Calculated properties

At the ωB97X-D3(BJ) level, the reactant complex of the gas-phase reaction MoCp2 + SiH(OSiH3)3 → MoH(Si(OSiH3)3)Cp2 (triplet; second reactant: a molecular model of a hydride; surface modeled: silica) shows a scissile H–Si bond distance of 1.47 Å, a Mayer bond order of the H–Si bond broken in the reaction of 0.97, a Mo–H separation for the bond created by the reaction of 3.73 Å, a Mo–H Mayer BO (bond made in the reaction) of 0.00, a Mo–Si separation for the bond created by the reaction of 4.30 Å and a Mo–Si Mayer BO (bond made in the reaction) of 0.02.
At the HSE06 on r²SCAN geometries level, a Zn atom (bonded to 4 O; 2.90 Å from the defect) at an O vacancy with one H 3.5 Å away (charge -1; as H on metal; the missing O was bonded to 1 In and 3 Zn; the metals nearest to the vacant site are Zn at 1.5 Å, Zn at 2.0 Å, Zn at 2.1 Å, In at 2.1 Å and In at 3.5 Å) in In-Zn-O in the amorphous phase (In:Zn at. ratio 1:3) (remark: such values missed their lab check; a learned potential made the glass; it may ionize in a larger cell; metals trap two of the electrons, and in HSE06 such forms are almost never as stable as charge +1) shows a ⁶⁷Zn quadrupolar coupling constant C_Q of 17.6 MHz.
According to r²SCAN with HSE06 band edges, W(Zn) in cubic zinc sulfide (Δμ_i = 0 for all elements, relative to the elemental phases) (remark: not checked against measurements) has a defect formation energy at mid-gap of 4.04 eV and a preferred defect charge q with the electron chemical potential at mid-gap of 1 e.
According to HSE06-D3//r²SCAN+rVV10, MoCl5 on bare tetragonal rutile SnO2(110) (coverage 0.78 per nm², reacted: split into MoCl3 (on O and Sn) and 2 × Cl (on Sn), 2 Mo-Cl bonds opened) (remark: not checked against measurements; depends on the slab's thickness; other products may be lower) has a ΔE_ads, reactive, from the gas phase (exothermic < 0) of -3.99 eV.
At the HSE06 on r²SCAN geometries level, an O atom (bonded to 1 In and 2 Ga; 2.72 Å from the defect) at an O vacancy holding one H (charge -1; as H on metal; the missing O was bonded to 1 In and 3 Ga; nearest metals Ga at 1.4 Å, Ga at 2.0 Å, Ga at 2.3 Å, In at 3.1 Å and Ga at 3.3 Å) in amorphous In-Ga oxide (In:Ga = 1:2) (remark: such values missed their lab check; a learned potential made the glass; metals trap two of the electrons, and in HSE06 such forms are almost never as stable as charge +1) shows a ¹⁷O NMR quadrupolar coupling parameter C_Q of 4.81 MHz.
At the B3LYP-D4/C-PCM level, the third transition state in the aqueous cleavage of the Si-N bond of Si(OH)3-NHSiH3 (a cluster model of silicon nitride) by HF2⁻ (2 further explicit waters, etchant at 1 mol/L, associative path; at this point: Si-N breaks) shows a silicon–nitrogen separation along the bond to the leaving group of 2.448 Å and a magnitude of the imaginary frequency ν‡ of 112 cm⁻¹.
At the rev-vdW-DF2 level, a parallel bilayer of H-WTe2 on SnS2 in AbC CaC stacking (bottom-up stacking notation, uppercase anions, strained into a commensurate 1×1 cell) (remark: not checked against measurements; rough, as the gap is nearly or fully closed; sensitive to the choice of valence shells) shows an energy relative to AbC AbA stacking of 83.04 meV per unit cell and a vertical separation between the closest atomic planes of neighboring layers of 3.878 Å.
According to HSE06 on r²SCAN geometries, an In atom (bonded to 5 O; 2.86 Å from the defect) at an O vacancy (charge +2; the missing O was bonded to 1 In and 3 Zn; nearest metals Zn at 2.0 Å, Zn at 2.1 Å, Zn at 2.5 Å, In at 2.8 Å and In at 2.9 Å) in In-Zn-O in the amorphous phase (In:Zn at. ratio 1:2) (remark: such values missed their lab check, which had only other elements; a learned potential made the glass; includes a lasting rearrangement of the glass; the sign means little, as η is near 1) has a nuclear quadrupole interaction constant C_Q(¹¹⁵In) of -171 MHz.
At the HSE06 level, Mo(Ge) in Ge4Se3S (space group No. 2) (ordered alloy, Wyckoff 2i, site coordination 1 S + 2 Se, d_avg = 2.53 Å) (remark: less sure for a partly filled d or f shell) shows a (+/0) CTL above the VBM of 0.75 eV, a (+/0) CTL below the CBM of 0.72 eV, a (0/-) CTL above the VBM of 1.06 eV and a (0/-) CTL below the CBM of 0.40 eV.
According to r²SCAN+rVV10, the band of the bend of OH bonded to Ga (the lower in wavenumber of 2 such; 2 modes per cell) at the reacting site after the step O-H* + MoO2Cl2 → O-MoO2Cl* + HCl on GaAs(110), with one OH on each top Ga and one H on each top As (1.4 nm² cell) (remark: the product may have lower forms) has a lowest harmonic frequency in the band of 830 cm⁻¹ and a highest harmonic normal-mode frequency within the band of 855 cm⁻¹.
According to HSE06, an Al(Hf)-Al(Hf) pair in HZO (space group No. 7) (polar orthorhombic phase, Hf and Zr in alternate (001) planes, charge -1, spin 1/2, about C1 symmetry, nucleus: Zr with 7 O at 2.03 to 2.33 Å, 2.22 Å from the atom with the most spin) (remark: this charge is never the stable one; the isotropic part is numerically unsure by about 3 MHz; the isotropic part lacks core polarization) has an isotropic ⁹¹Zr HFCC of 5.85 MHz.
According to r²SCAN+rVV10, a single Bi adatom on Si(100)-(2×1):H (1 H per Si dimer atom) has a closest H separation at the diffusion saddle point (lowest-barrier hop) of 2.01 Å, a saddle-point height over the outermost atom of the clean surface, lowest-energy hopping path of 0.56 Å, a Bader charge at the saddle point of the lowest-barrier hop of 0.15 e and a size of the adatom's Hirshfeld spin moment at the activated state of the easiest hop of 0.20 μ_B.
According to HSE06 ΔSCF on r²SCAN geometries, a F(O)-Mg(Zr) pair in monoclinic zirconia (charge -1, on the O site with 3 Zr at 2.05 to 2.16 Å, atom: Mg with 6 O at 2.02 to 2.51 Å and 1 F at 2.17 Å, part of the defect) (remark: such values missed their lab check, which had only other elements; the frozen core may make Mg's shifts 10 to 20% too large) has a Mg 2p core-level binding energy shift relative to substitutional Mg on the Zr site in charge state -2 of 0.42 eV.
According to PBEsol, wurtzite GaN with Mg on 12.5% of the cation sites and Ge on 12.5% of the cation sites (stress-free, one quasi-random Ga36Mg6Ge6N48 cell, uniform polarization reversal through the layered hexagonal structure) (remark: the same calculation in r2SCAN+rVV10 missed its lab check; real films switch at far lower fields) has a forward intrinsic coercive field (maximum-slope estimate from the switching path) of 38.3 MV/cm and a backward-switching intrinsic E_c, from the steepest gradient of the energy–polarization path of 38.1 MV/cm.
At the PBEsol level, the band of the O-H stretch of OH bonded to Hf (the higher in wavenumber of 2 such; one mode per cell) at the reacting site before the step O-HfCl(OH)2* + H2O → O-Hf(OH)3* + HCl (earlier: HfCl4 binds at O-H and loses Cl as HCl, then H2O replaces the grafted group's Cl with OH, releasing HCl (twice)) on α-cristobalite SiO2(101) with 4.9 single silanols per nm² (1.6 nm² cell) (remark: not checked against measurements; rough, from few k-points) shows an infrared intensity per cell, sum of the two in-plane polarizations of 160 km/mol.
At the LC-ωPBE level, a Si dangling bond (backed by two Si and one Ge, a centre of the Pb family) near the interface of SiO2 on Si0.5Ge0.5(001) pseudomorphic to Si (0.9 Å into the Si0.5Ge0.5 from interface 1, total charge 0, reaction: Si• + HCl → Si-Cl + H) (remark: one path at one site in one model; the released atom ends up bonded, not free; not checked against measurements) shows a relative energy of the initial state (zero: separated neutral dangling bond and HCl gas molecule) of 0.56 eV.
According to r2SCAN, an O atom (bonded to 2 In, 1 Ga and 1 Zn; 3.56 Å from the defect) at an O vacancy (charge +2; the missing O was bonded to 4 In; nearest metals In at 2.3 Å, In at 2.4 Å, In at 2.5 Å, In at 2.6 Å and Ga at 3.5 Å) in a-InGaZnO (In:Ga:Zn = 3:1:2) (remark: not checked against measurements; a learned potential made the glass; without the cell's charged background, about 0.2 eV higher per unit of positive charge; with the core hole its sign may differ) has an initial-state O 1s core-level binding energy shift relative to the O average in the defect-free film of 0.45 eV and an initial-state ΔBE(O 1s) vs. the same atom without the defect of 0.17 eV.
According to optB88-vdW//rev-vdW-DF2, SiH3Cl(a) → SiH3(a) + Cl(a) on Si-terminated t-MoSi2(112) predosed to a coverage of 16.9 F atoms/nm² (1.24 nm² surface supercell) (remark: the same calculation in rev-vdW-DF2 missed its lab check on clean surfaces' barriers; the layer has a lower arrangement that the search missed; the surface itself rearranges; may include a further rebuilding of the surface) has a transition-state energy relative to the gas-phase reactant of 2.43 eV and a change in transition-state energy from the clean surface, with both energies relative to the gas of 2.42 eV.
At the harmonic transition-state theory on r²SCAN+rVV10//rev-vdW-DF2 level, the reaction HN(CH3)2* → CH3NHCH2* + H* on Co/Si-terminated CoSi2(110) (remark: the same calculation in rev-vdW-DF2 missed its lab check on barriers) shows a lg(k_fwd/s⁻¹) at 200 °C of 4.5, a lg(k_fwd/s⁻¹) at 300 °C of 5.9, a lg(k_fwd/s⁻¹) at 400 °C of 6.9, a log10 of the site-normalized backward rate constant in s⁻¹ at unit coverages, 300 °C of 3.6 and a log10 of the reaction probability per incident gas molecule at 300 °C of -0.4.
At the HSE06 level, O vacancy decorated with 2 H atoms near the amorphous Al2O3/amorphous SiO2 interface (0.5 Å from interface 1 on the amorphous SiO2 side) (remark: one site in one model; a metastable level; the passivant doesn't stay bonded at the defect; a nearby site is lower; a lower state of another sort isn't counted; this method missed its lab check) shows a defect level (+1/0) above E_V of a-Al2O3 of 0.90 eV.
According to r2SCAN, substitutional bismuth on an ruthenium site in a-Ru80P20 (avg. over sites) (remark: not checked against measurements; a learned potential made the glass; some hops end in hardly any well; only 2 sites gave a value; sites were chosen for an easy hop of the host's atom) has a vacancy-mediated migration barrier into an adjacent Ru vacancy of 0.48 eV.
At the RPBE level, a Nb(Ni)-V(Ni) pair in fcc nickel (in the lowest-energy configuration along its migration path) (remark: this method missed its lab check) shows a lowest principal elastic dipole moment (positive sign: defect expands the lattice) of -0.6 eV, a median of the three elastic dipole tensor eigenvalues (positive when the crystal tends to expand) of 2.6 eV and a P_1 (elastic dipole principal values ordered P_1 ≥ P_2 ≥ P_3, positive for dilatation of the crystal) of 3.5 eV.
At the PBEsol level, Cr on Au's site at the 1/2⟨110⟩ 60° dislocation in Au (space group Fm-3m) (Burgers vector 1/2⟨110⟩, line along ⟨110⟩, glide plane (111), one defect per 8.7 Å of line) shows a bulk value of the shortest Cr bond length of 2.85 Å, a Lowdin charge of Cr, bulk of 0.32 e and a Hirshfeld moment on the Cr atom in the bulk crystal of 3.53 μ_B.
At the rev-vdW-DF2 level, an ordered monolayer of the alcohol C4H10O (R-OH → RO* + H*, R = butyl, H* on a surface anion) on bare tetragonal SrTiO3(001), SrO-ended (grafting density 4.95 molecules/nm², 3 per simulation cell) (remark: not checked against measurements) shows a ΔE_rxn per molecule (vs uncoated surface + gas, negative if favourable) of -1.45 eV and an area-normalized reaction energy with respect to the uncoated substrate and the vapor (negative values favorable) of -7.2 eV/nm².
According to PBEsol on HSE06 geometries, a Zn(Al)-V(O) pair in corundum (alumina) (charge 0, spin 1/2, about C1 symmetry, nucleus: O with 4 Al at 1.87 to 1.98 Å, 3.9 Å from the atom with the most spin) has an isotropic ¹⁷O hyperfine constant A_iso of -21.7 MHz, a uniaxial hyperfine constant b of the oxygen-17 nucleus (A∥ = a + 2b) of -4.37 MHz, a ¹⁷O quadrupole coupling constant of 2.46 MHz and a spin-up minus spin-down electron count in the atom's Voronoi cell of 0.038 electrons.
According to rev-vdW-DF2, Ir substituting for one Ru atom in the top layer of the Al/Ru-terminated RuAl(110) surface (remark: this method missed its lab check on pure metals) has a ΔE_sub (Ir from Ir(s), Ru to Ru(s)) of -0.83 eV and an energy of segregation from the corresponding site 4.2 Å deep to this site (negative if favorable) of 0.03 eV.
At the CCSD(T)//ωB97X-D3(BJ) level, the gas-phase proton-transfer reaction RuH2Cl2 + H2 → RuH3Cl + HCl (remark: the same calculation in ωB97M-V missed its lab check on transition metals' reaction enthalpies; a species has a lower, rearranged form; a species is a high-lying singlet, not what would really form) shows an enthalpy change of the reaction at 298 K of 104.5 kJ/mol.
According to r²SCAN+rVV10, the reaction N-Ti(NMe2)3* + N2H4 → N-Ti(NMe2)2(NHNH2)* + HNMe2 (co-reactant's ligand exchange; following N-H* + Ti(NMe2)4 → N-Ti(NMe2)3* + HNMe2; the grafted Ti is bonded to one NH of the surface) on β-Si3N4(0001) surface with 6.0 NH2/nm² and 6.0 NH/nm² (1.50 nm² surface cell) (remark: not checked against measurements) has a pre-reaction adsorption energy (negative = energetically favorable) of -0.71 eV, a reaction energy from separated reactants to separated products of -0.01 eV, a net energy change from isolated reactants to isolated products at the most favorable site examined of -0.37 eV, a reaction energy from isolated reactants to adsorbed products (before desorption) of -0.02 eV and a desorption energy of the gas-phase product of 0.01 eV.
According to optB88-vdW//rev-vdW-DF2, CH3CH2OH adsorbed on Ru(0001) with a precoverage of 2.9 CH2CHCH2 nm⁻² (1.02 nm² surface supercell) (remark: the same calculation in rev-vdW-DF2 missed its lab check on clean surfaces; it binds differently on the clean surface) has a ΔE_ads relative to the clean surface (positive = weaker adsorption) of 0.19 eV.
At the r2SCAN level, an O vacancy near the interface of amorphous La2O3 on amorphous SiO2 (1.8 Å into the amorphous La2O3 from interface 1, at a site bonded to 4 La) (remark: one site in one model; the glass itself may hold the carrier; a lower electronic state wasn't relaxed; the defect moves or rebonds away from this site; not converged with the cell's size; a lower structure may be missing; the same calculation in HSE06 missed its lab check) shows a defect level (+2/0) above E_V of a-La2O3 of 3.63 eV.
According to r²SCAN+rVV10//rev-vdW-DF2, the reaction 1/2 [ScCl3]2(g) + 5/2 SiH2Cl2(g) → ScSi(s) + 3/2 SiHCl3(g) + 7/2 HCl(g) (remark: this method missed its lab check, putting depositions too far uphill) has an electronic energy change of the reaction, ΔE of 3.98 eV, a free energy of reaction, ΔG_r, at 200 °C and a partial pressure of 1 bar for each gas of 2.92 eV, a free energy of reaction, ΔG_r, at 300 °C and a partial pressure of 1 bar for each gas of 2.71 eV and a free energy of reaction, ΔG_r, at 400 °C and a partial pressure of 1 bar for each gas of 2.51 eV.
According to r²SCAN+rVV10 on rescaled r²SCAN geometries, iodine trapped by the tantalum vacancy in tantalum nitride (space group No. 187) (I neighboring 6 N and 8 Ta, vacancy creation included, reference states: I2(g) for added I, elemental tantalum for removed Ta) (remark: not checked against measurements) has a solution energy E_sol excluding zero-point energy of 9.07 eV and a solution energy including r2SCAN zero-point energy of 9.09 eV.